{"formula": "cubic InAl3P4", "sg": "P-43m", "case": "Be dopant on an In site, alloy with an ordered atomic arrangement", "xc": "DD-RSH-CAM", "remark": "this method missed its lab check", "highest thermodynamically stable charge state [e]": 0.00, "minimum stable charge state [e]": -1}
{"formula": "cubic Al8SbAs7", "sg": "F-43m", "case": "Ag dopant on an Al site, ordered alloy, 16e site, 4 As neighbours at a mean 2.48 Å", "xc": "hybrid DFT (HSE06)", "highest thermodynamically stable charge state [e]": 0.00, "minimum stable charge state [e]": -2}
{"formula": "tetragonal MgZnSe2", "sg": "P-4m2", "case": "Pt dopant on a Mg site, alloy with an ordered atomic arrangement", "xc": "hybrid DFT (HSE06)", "highest thermodynamically stable charge state [e]": 1}
{"formula": "Aurivillius-phase SrBi2Ta2O9", "sg": "Cmc21", "case": "Cr interstitial", "xc": "r²SCAN with HSE06 band edges", "remark": "a lower state may be missing; a further charge may be stable", "highest thermodynamically stable charge state [e]": 6, "minimum stable charge state [e]": 0.00}